Computed values

## silylation channel of the gas-phase HfF₄ + Si₂H₆ reaction leading to Hf(SiH₃)F₃ + SiH₃F
CCSD(T)//ωB97X-D3(BJ) results
remark: not checked against measurements; its basis overbinds saddles with such heavy atoms, so the barrier is probably too low
Δ‡H at 298 K (singlet PES, referenced to separated reactants): 139.7 kJ mol⁻¹

## a-SiO₂ (4.1 Si-CH₃/nm²), F atom (bonded to Si of the surface) of reacted atomic F (bonded to the surface, from which CH3 came loose), coverage = 0.69/nm2
PBEsol ΔSCF on r²SCAN+rVV10 geometries results
remark: its lab check passed, but had no case like this; one small patch, and a learned potential made the glass; other products may be lower
F 1s core-level binding energy (CLBE, from the surface's pre-adsorption vacuum level, aligned to one measured peak): 691.82 eV

## 4H-SiC(0001):OH (all top Si atoms singly terminated), Cl atom (in ClMoO2; bonded to Mo) of the adsorbed product of the step O-H* + MoO2Cl2 → O-MoO2Cl* + HCl, coverage = 1.02/nm2
HSE06 ΔSCF on r²SCAN+rVV10 geometries results
remark: its lab check passed, but had no case like this; an idealized termination; the product may have lower forms
Cl 2p3/2 core-level binding energy (CLBE, from the surface's pre-adsorption vacuum level, aligned to one measured peak): 203.39 eV

## IGZO (InGaZnO₄) (#10), substitutional Ag on the Ga site, cation-ordered cell, M = 1 μB at charge +1, M = 0 μB at charge 0
DFT (r2SCAN) results
remark: one charge would lose its carrier to a band; depends on the cell's size; such energies were too low in their lab check
E_em for electron capture at q = +1 (vertical, if radiative): 1.62 eV
vertical photoionisation energy for hole release from charge state +1: 0.17 eV